Simulation summary

With PBEsol+DMFT, we obtain for FeAs2 (I4/mcm, tetragonal) a largest lasting moment of a d shell in the paramagnet of 0.308 μB, a largest instantaneous moment of a d shell of 1.769 μB and a mass enhancement of the quasiparticles of 1.361.
With PBEsol+DMFT, we obtain for W3VCN (Imm2, orthorhombic) a largest lasting moment of a d shell in the paramagnet of 0.152 μB, a largest instantaneous moment of a d shell of 1.790 μB and a mass enhancement of the quasiparticles of 1.115.
Calculations on 1T-VSe2 (P-3m1, trigonal) (+4.5% shear strain between [1-100] and [11-20]) with PBEsol+DMFT yield a largest lasting moment of a d shell in the paramagnet of 0.637 μB, a largest instantaneous moment of a d shell of 1.929 μB and a mass enhancement of the quasiparticles of 1.624.
With PBEsol+DMFT, we obtain for orthorhombic SrCuO2 (-3% biaxial strain in the (010) plane, other dimensions held) a largest lasting moment of a d shell in the paramagnet of 0.785 μB and a largest instantaneous moment of a d shell of 0.918 μB.
Calculations on Ti7AlN2 (Fm-3m, cubic) with PBEsol+DMFT yield a largest lasting moment of a d shell in the paramagnet of 0.533 μB, a largest instantaneous moment of a d shell of 1.711 μB and a mass enhancement of the quasiparticles of 1.321.
Calculations on CrFe2Pd2 (I4/mmm, tetragonal) (at 1.5 GPa) with PBEsol+DMFT yield a largest lasting moment of a d shell in the paramagnet of 2.371 μB and a largest instantaneous moment of a d shell of 3.051 μB.
With PBEsol+DMFT, we obtain for Ba2CoGa (R3m) (+0.5% uniaxial strain along [11-20]) a largest lasting moment of a d shell in the paramagnet of 0.368 μB, a largest instantaneous moment of a d shell of 1.449 μB and a mass enhancement of the quasiparticles of 1.272.
Calculations on cubic Nb3Sn (-2% uniaxial strain along [111]) with PBEsol+DMFT yield a largest lasting moment of a d shell in the paramagnet of 0.173 μB, a largest instantaneous moment of a d shell of 1.745 μB and a mass enhancement of the quasiparticles of 1.126.
Calculations on PdRh2Al3 (P-3m1, trigonal) with PBEsol+DMFT yield a largest lasting moment of a d shell in the paramagnet of 0.072 μB, a largest instantaneous moment of a d shell of 1.111 μB and a mass enhancement of the quasiparticles of 1.078.
With PBEsol+DMFT, we obtain for PdPtCl6 (R-3, rhombohedral) a largest lasting moment of a d shell in the paramagnet of 1.090 μB and a largest instantaneous moment of a d shell of 1.349 μB.
With PBEsol+DMFT, we obtain for Ti4CuZn (P4/mmm, tetragonal) a largest lasting moment of a d shell in the paramagnet of 0.128 μB, a largest instantaneous moment of a d shell of 1.695 μB and a mass enhancement of the quasiparticles of 1.179.
With PBEsol+DMFT, we obtain for Sn2TiO4 (P-3m1) a largest lasting moment of a d shell in the paramagnet of 0.000 μB and a largest instantaneous moment of a d shell of 1.232 μB.
With PBEsol+DMFT, we obtain for NiSi (P2_13, cubic) (on the lattice of NiGe) a largest lasting moment of a d shell in the paramagnet of 0.024 μB, a largest instantaneous moment of a d shell of 0.983 μB and a mass enhancement of the quasiparticles of 1.173.
Calculations on Mn3Fe5 (R32, rhombohedral) with PBEsol+DMFT yield a largest lasting moment of a d shell in the paramagnet of 3.247 μB and a largest instantaneous moment of a d shell of 3.490 μB.
Calculations on LaYMn2Ru2P4 (C222, orthorhombic) with PBEsol+DMFT yield a largest lasting moment of a d shell in the paramagnet of 0.393 μB, a largest instantaneous moment of a d shell of 1.939 μB and a mass enhancement of the quasiparticles of 1.293.
Calculations on YV2Ga2 (I4/mmm) with PBEsol+DMFT yield a largest lasting moment of a d shell in the paramagnet of 0.638 μB, a largest instantaneous moment of a d shell of 2.042 μB and a mass enhancement of the quasiparticles of 1.568.
With PBEsol+DMFT, we obtain for Hf2ZrTi3N6 (C2/m) (at 12 GPa) a largest lasting moment of a d shell in the paramagnet of 0.107 μB, a largest instantaneous moment of a d shell of 1.433 μB and a mass enhancement of the quasiparticles of 1.135.
Calculations on MoAs (P-6m2, hexagonal) (-3% uniaxial strain along [0001], other dimensions held) with PBEsol+DMFT yield a largest lasting moment of a d shell in the paramagnet of 0.073 μB, a largest instantaneous moment of a d shell of 1.737 μB and a mass enhancement of the quasiparticles of 1.109.
Calculations on WMo3S6Te2 (P3m1, trigonal) with PBEsol+DMFT yield a largest lasting moment of a d shell in the paramagnet of 0.039 μB and a largest instantaneous moment of a d shell of 1.755 μB.
Calculations on Ti2ZnSb3 (P-4m2, tetragonal) with PBEsol+DMFT yield a largest lasting moment of a d shell in the paramagnet of 0.218 μB, a largest instantaneous moment of a d shell of 1.679 μB and a mass enhancement of the quasiparticles of 1.214.
Calculations on TaRhPt2 (P4/mmm, tetragonal) with PBEsol+DMFT yield a largest lasting moment of a d shell in the paramagnet of 0.057 μB, a largest instantaneous moment of a d shell of 1.228 μB and a mass enhancement of the quasiparticles of 1.038.
With PBEsol+DMFT, we obtain for Ir2Ni (Immm, orthorhombic) a largest lasting moment of a d shell in the paramagnet of 0.108 μB, a largest instantaneous moment of a d shell of 1.046 μB and a mass enhancement of the quasiparticles of 1.177.
Calculations on Ti3Pd5 (P4/mmm, tetragonal) (+1.5% biaxial strain in the (001) plane) with PBEsol+DMFT yield a largest lasting moment of a d shell in the paramagnet of 0.186 μB, a largest instantaneous moment of a d shell of 1.609 μB and a mass enhancement of the quasiparticles of 1.186.
Calculations on YNi3Al2 (Cmmm, orthorhombic) with PBEsol+DMFT yield a largest lasting moment of a d shell in the paramagnet of 0.086 μB, a largest instantaneous moment of a d shell of 0.992 μB and a mass enhancement of the quasiparticles of 1.236.
With PBEsol+DMFT, we obtain for TiV3 (P4/nmm, tetragonal) a largest lasting moment of a d shell in the paramagnet of 0.421 μB, a largest instantaneous moment of a d shell of 1.957 μB and a mass enhancement of the quasiparticles of 1.317.
Calculations on ordered Hf0.5Ti0.5N (R-3m, rhombohedral) with PBEsol+DMFT yield a largest lasting moment of a d shell in the paramagnet of 0.120 μB, a largest instantaneous moment of a d shell of 1.445 μB and a mass enhancement of the quasiparticles of 1.167.
Calculations on Na2Fe2OTe2 (I4/mmm, tetragonal) with PBEsol+DMFT yield a largest lasting moment of a d shell in the paramagnet of 3.405 μB and a largest instantaneous moment of a d shell of 3.468 μB.
With PBEsol+DMFT, we obtain for Ta4Mo (R-3m, rhombohedral) (+0.75% uniaxial strain along [11-20]) a largest lasting moment of a d shell in the paramagnet of 0.061 μB, a largest instantaneous moment of a d shell of 1.718 μB and a mass enhancement of the quasiparticles of 1.015.
Calculations on FeC2N2SeS (Cm, monoclinic) with PBEsol+DMFT (remark: not the ground state) yield a largest lasting moment of a d shell in the paramagnet of 3.766 μB and a largest instantaneous moment of a d shell of 3.809 μB.
Calculations on RhPSe (P2_13, cubic) (at 10 GPa) with PBEsol+DMFT yield a largest lasting moment of a d shell in the paramagnet of 0.030 μB and a largest instantaneous moment of a d shell of 1.167 μB.
With PBEsol+DMFT, we obtain for CaRu2GeAs (I4mm, tetragonal) (+0.5% biaxial strain in the (100) plane) a largest lasting moment of a d shell in the paramagnet of 0.091 μB, a largest instantaneous moment of a d shell of 1.433 μB and a mass enhancement of the quasiparticles of 1.124.
Calculations on V2W (I4/mmm, tetragonal) with PBEsol+DMFT yield a largest lasting moment of a d shell in the paramagnet of 0.223 μB, a largest instantaneous moment of a d shell of 1.849 μB and a mass enhancement of the quasiparticles of 1.212.